HSE06-D3(BJ)//r2SCAN+rVV10 run on fluorinated (-111) surface of monoclinic ZrO2 with 18.0 F atoms per nm², reaction Zr(acnac)3* + F* → Zr vacancy + ZrF(acnac)3(g) (acnac = 4-iminopent-2-en-2-olate) at a top Zr atom (originally bonded to 6 F; already out on the surface, 6.4 Å from its lattice site), on a reconstructed surface, cell area 1.33 nm² (remark: not checked against measurements; crowded by its periodic images; includes a rearrangement of the surface; the last uptake includes an O atom's return to its site; the surface has many rebuilt forms, and lower ones may exist; the surface is metastable, as it has a lower form) finished: desorption energy of the etch product = 4.10 eV
HSE06 hybrid DFT run on o-hafnium oxide (space group #29), nitrogen-for-oxygen substitution (NO), 3-fold Hf-coordinated O site, mean distance 2.10 Å, total magnetic moment 1 μB for q = 0 and 0 μB for q = -1, metastable configuration for q = -1 (remark: such values missed their lab check) finished: emission width at 0 K (electron capture at charge 0) = 0.53 eV, emission width at 0 K (hole capture at charge -1) = 0.53 eV
harmonic transition-state theory on RPBE//rev-vdW-DF2 run on reaction Ni(EtCp)* + H* → Ni* + EtCpH* on Al-terminated Ni2Al3(10-11), EtCpH: 1-ethylcyclopentadiene (remark: the surface itself rearranges; the saddle is only one stage's, and another may be higher; DFT didn't follow the whole path) finished: log10 of the forward rate constant in s⁻¹ (200 °C, per site at unit coverages) = -20.7, log10 of the forward rate constant in s⁻¹ (300 °C, per site at unit coverages) = -15.0, log10 of the forward rate constant in s⁻¹ (400 °C, per site at unit coverages) = -11.0
harmonic transition-state theory on rev-vdW-DF2 run on conversion of surface-bound NH3 to surface-bound NH2 and one H adatom on Mo(110) with acac preadsorbed at an areal density of 1.7 nm⁻², 1.75 nm² cell, acac: acetylacetonate (remark: this method missed its lab check on clean surfaces' barriers; the search may have missed a lower arrangement of the layer; any barrier to entering the layer is left out) finished: log10 of the reaction probability per collision from the gas (300 °C, if the layer doesn't block it) = -0.6
r2SCAN+rVV10 run on short-circuited metal-insulator-metal stack (metal: Mo(110), insulator: wurtzite Al0.67Sc0.33N(0001)), 8 cation planes thick, ordered alloy with zigzag chains of the rarer cation, bcc Mo strained to fit the film, single domain, with Mg in place of all the outermost cations at its top interface, polarized away from the top interface, planes counted from the interface that the polarization points away from (remark: not checked against measurements) finished: mean cation Bader charge in cation plane 1 = 1.67 e, mean cation Bader charge in cation plane 2 = 2.23 e, mean cation Bader charge in cation plane 3 = 2.24 e, mean cation Bader charge in cation plane 4 = 2.24 e, mean cation Bader charge in cation plane 5 = 2.24 e, mean cation Bader charge in cation plane 6 = 2.24 e
r2SCAN meta-GGA run on nickel trialuminide (space group #62), Fe3C type, c < a < b setting, pulled along [010] with all other stress components zero (remark: not checked against measurements; in r2SCAN an instability sets in before the peak) finished: engineering tensile strain at the peak stress = 13.5 %
rev-vdW-DF2 run on H incorporated at one Si lattice site in the surface plane of NiSi(010) with mixed Ni–Si termination, b < a < c, H relaxed to the side of the vacancy, includes forming the vacancy finished: height of H above the clean surface's top atoms = 0.61 Å, displacement of H from the lattice site = 1.40 Å, distance from H to the nearest Ni = 1.60 Å, Bader charge of H = -0.25 e, largest displacement of a host atom = 0.14 Å
r2SCAN+rVV10 run on bulk diffusion of Ru in Cu (remark: the same calculation in r2SCAN missed its lab check) finished: migration barrier of the pair of substitutional Ru and a vacancy on Cu sites = 1.28 eV
ωB97M-V/SMD//B3LYP-D4 run on aq. ClO⁻ oxidation of SiH(OH)2-SiH3 (Si-Si bond, Si cluster model), 3 extra explicit H2O, [etchant] = 1 M, multistep oxidation pathway (remark: this method missed its lab check; only the oxidant's O transfer was searched, and its Cl transfer may be much faster) finished: Gibbs energy barrier at 25 °C (largest rise from the reactants or any minimum reached first) = 35.7 kJ/mol, log10 of the Eyring rate per bond in s⁻¹ (25 °C, 1 mol/L of etchant) = 6.5, log10 of the second-order Eyring rate constant per bond in L mol⁻¹ s⁻¹ (25 °C, dilute limit) = 6.5
HISS run on rhombohedral LaAlO3 (space group R-3c), N on O's site, net spin 2 μB at charge +1 and 1 μB at charge 0 (remark: one charge is never the lowest (negative U); the spin is unsure; such values missed their lab check) finished: relaxation energy (charge +1, from the geometry of charge 0) = 1.12 eV, Huang Rhys factor (charge +1, from the geometry of charge 0) = 30, effective phonon energy (charge +1, along the +1/0 configuration coordinate) = 31 meV, relaxation energy (charge 0, from the geometry of charge +1) = 1.21 eV, Huang Rhys factor (charge 0, from the geometry of charge +1) = 31, effective phonon energy (charge 0, along the +1/0 configuration coordinate) = 33 meV
HSE06 on r2SCAN geometries run on Si-doped AlSb (F-43m, 6.25% of Al sites substituted, 1.1×10²¹ cm⁻³), periodically repeated neutral impurity, at the pure host's r2SCAN+rVV10 lattice constants, SOC not included (remark: not checked against measurements; its carriers are neither clearly free nor bound) finished: energy of the conduction valley at L relative to the band edge (undoped host) = 0.191 eV, energy of the conduction valley at Γ relative to the band edge (undoped host) = 0.524 eV
r2SCAN molecular dynamics run on fluorinated α-Al2O3(0001), with 5.1 terminal F and 5.1 bridging F per nm², recoil ejection of AlF from the surface, kick along the outward normal to the group AlF as a whole with ligands that it shared with its neighbours, which has 5 Al-O and 2 F-Al bonds to the surface and whose Al lies 3.24 Å below the highest atom, 1.37 nm² cell at 0 K, one trajectory after a recoil of 33.07 eV, the departing fragment being the kicked atoms with any ligands that hung on them, less any that have broken away finished: magnetic moment within the departing fragment's atomic spheres (at 37.67 fs) = 0.00 μB, magnetic moment within the departing fragment's atomic spheres (at 44.59 fs) = 0.00 μB, magnetic moment within the departing fragment's atomic spheres (at 53.11 fs) = 0.00 μB, magnetic moment within the departing fragment's atomic spheres (at 64.49 fs) = 0.07 μB, magnetic moment within the departing fragment's atomic spheres (at 78.71 fs) = 0.00 μB, magnetic moment within the departing fragment's atomic spheres (at 97.52 fs) = 0.11 μB
HSE06 hybrid DFT run on zinc-blende GeSi, potassium-for-germanium substitution (KGe) (remark: not converged with the cell's size) finished: emission width at 300 K (hole capture at charge -1) = 0.19 eV
rev-vdW-DF2 on r2SCAN+rVV10 geometries run on amorphous phase of Hf2Si2O5N2, reaction Hf-O + HCl → Hf-Cl + H-O of one molecule with one Hf-O bond, at one 2.02 Å bond picked for a low transition state, with the attacked Hf bonded to 3 O and 2 N, and the leaving O to 1 Si and 1 Hf at an angle of 104° to the bond (remark: the same calculation in r2SCAN+rVV10 missed its lab check on reaction energies; a learned potential made the glass; the search is unsure in glasses with a metal; the attacked bond doesn't fully break) finished: reaction energy (from the free gas and the empty glass, negative if favourable) = 0.17 eV
r2SCAN with semicore states run on a-Ga-Zn-O (cation ratio Ga:Zn = 1:1), O atom (bonded to 1 Ga and 2 Zn at 1.85 to 2.02 Å), melt-quench model no. 5, without defects (remark: such values missed their lab check; a learned potential made the glass) finished: quadrupole coupling C_Q of ¹⁷O = 2.79 MHz
HSE06-D3(BJ)//r2SCAN+rVV10 run on fluorinated bixbyite In2O3(111), with 3.4 F per nm², reaction In* + 3 F* + N2H4(g) → In vacancy + InF3(N2H4)(g) at a top In atom (originally bonded to 3 O and 3 F), 1.78 nm² cell (remark: not checked against measurements) finished: overall reaction energy per atom removed = 4.64 eV